Simulation summary

| Crystal | Space group | Functional | Result |
|---|---|---|---|
| Al2V2O7 | C2/c | r2SCAN+U | elastic constant (C44) 38.1 GPa; elastic constant (C55) 62.0 GPa; elastic constant (C66) 81.8 GPa; elastic constant (C15) 21.3 GPa; elastic constant (C25) 12.0 GPa; elastic constant (C35) -1.2 GPa |
| CaRh2GeSi | P4/nmm | r2SCAN meta-GGA | interband ε2 (3 eV) 8.8; interband ε2 (5 eV) 6.5 |
| Ba₃Ir₂O₉ | R3̄c, #167 | r2SCAN meta-GGA | mean spins with what they induce (Ir) 2.68 μB |
| RbAuPaTe₃ | Cmcm, #63 | r2SCAN+rVV10 | theoretical band gap 0.77 eV |
| K2TaTe3O12 | R-3m | r2SCAN meta-GGA | states at the Fermi level 0.15 per eV per atom |
| C₁₄H₂₈CdN₂O₁₂S₂ | P1̄, #2 | r2SCAN+rVV10 | hole mass (along [1−10]) 1.4 m_e |
| Mg₂VI₆ | P3̄1m, #162 | r2SCAN+U+rVV10 | formation energy -1.07 eV/atom |
| Ti₃Ta₂MoB₄ | Amm2, #38 | r2SCAN meta-GGA | unscreened plasma energy of free electrons 4.05 eV; least unscreened plasma energy over polarisations 3.53 eV; lowest plasmon 22.18 eV; sunlight absorbed by an opaque piece 45 %; daylight through a 10 nm film 20 %; width of hyperbolic range 0.00 eV |
| Y₂IrGe₂ | P4/mbm, #127 | r2SCAN meta-GGA | electrons per atom (filled shells, Y 4d) 2.1; band centre from the Fermi level (filled shells, Y 4d) -2.41 eV; electrons per atom (filled shells, Ir 5d) 8.1; band centre from the Fermi level (filled shells, Ir 5d) -2.57 eV; electrons per atom (filled shells, Ge 4s) 1.3; band centre from the Fermi level (filled shells, Ge 4s) -9.15 eV |
| CoGaV₃Se₈ | R3m, #160 | r2SCAN meta-GGA | bulk modulus 61 GPa |
| Ni₂VS₄ | Imma, #74 | r2SCAN meta-GGA | states at the Fermi level 0.30 per eV per atom |
| hR24-WB₃ | R3̄m, #166 | r2SCAN meta-GGA | states at the Fermi level 0.088 per eV per atom |